An O atom (bonded to 1 In, 1 Ga and 1 Zn; 3.20 Å from the defect) at an O vacancy (charge +2; the missing O was bonded to 1 In, 1 Ga and 1 Zn; nearest metals In at 2.5 Å, Zn at 2.7 Å, Ga at 2.8 Å, Zn at 3.0 Å and In at 3.1 Å) in a-InGaZnO4 at a low density of 5.24 g/cm³ was studied in DFT-r2SCAN (remark: not checked against measurements; a learned potential made the glass; without the cell's charged background, about 0.2 eV higher per unit of positive charge; with the core hole its sign may differ), where its initial-state O 1s binding-energy shift (relative to its element's mean in the defect-free film) equals 0.42 eV and its initial-state O 1s binding-energy shift (relative to the same atom without the defect) equals 0.12 eV.